Calculated properties

Sc$_3$AlIn$_2$N$_6$ in C2/m by DFT-LDA → calculated E$_{gap}$ 0.9 eV